DFT results

Calculations on Ti<sub>2</sub>WCu<sub>4</sub>Al (P2<sub>1</sub>/m, No. 11) with r²SCAN yield a mean density of states in a window of roughly ±0.4 eV centred on E<sub>F</sub> of 0.609 states/eV per atom.

With PBEsol, we obtain for the (100) Co<sub>2</sub>Pd<sub>2</sub>Ni<sub>3</sub> surface (Imm2, No. 44) (d<sub>slab</sub> = 6.4 Å) a mean density of states in a window of roughly ±0.2 eV centred on E<sub>F</sub> of 1.335 states/eV per atom, a spin polarization near E<sub>F</sub> of -72.61 % and a maximum site-projected spin moment of 2.065 μ_B.

With HSE06, we obtain for the (010) Tl<sub>2</sub>Se<sub>3</sub> surface (C2/c, No. 15) (d<sub>slab</sub> = 9.4 Å) a theoretical E<sub>gap</sub> of 1.22 eV.

With HSE06, we obtain for the (110) surface of Ba2Ta2O7 (C2/m) (6.2 Å film) a γ<sub>surf</sub> of 0.44 J m⁻².

Calculations on a sodium-on-iron substitution (next to 4 Fe and 4 Si) in D03 Fe<sub>3</sub>Si (on 1 of 24 sublattice sites) with r²SCAN yield an a-axis lattice constant of 5.682 angstrom, a mean distance between the dopant and its 8 nearest neighbours of 2.589 angstrom and an atomic volume change ΔΩ/Ω<sub>0</sub> of 3.282 %.

Calculations on the (100) Pt<sub>4</sub>Ni<sub>3</sub>Ga surface (I4/mmm, No. 139) (d<sub>slab</sub> = 9.6 Å) with PBEsol yield a mean density of states in a window of roughly ±0.2 eV centred on E<sub>F</sub> of 1.319 states/eV per atom, a spin polarization near E<sub>F</sub> of -47.07 % and a maximum site-projected spin moment of 0.764 μ_B.

Calculations on Rh<sub>5</sub>Ge<sub>3</sub> (Pbam, No. 55) with MACE-MPA-0 (machine-learned potential) yield an E<sub>f</sub> of -0.49 eV/atom.

Calculations on Ni<sub>3</sub>AlAg<sub>2</sub>Cu<sub>9</sub> (Cm, No. 8) with EAM (force field) yield a polycrystalline shear modulus in the Voigt-Reuss-Hill approximation of 26.97 GPa, an E<sub>VRH</sub> of 74.85 GPa, a highest Gamma-point phonon wavenumber of the calculated cell of 318.5 cm-1, a ΔH<sub>mix</sub> relative to NiAgCu<sub>3</sub> (R3m) and NiAlCu<sub>3</sub> (R3m) of 0.993 meV/atom, a Poisson's ratio (Voigt–Reuss–Hill average) of 0.388 and a longitudinal wave velocity of the polycrystalline aggregate of 4.167 km s⁻¹.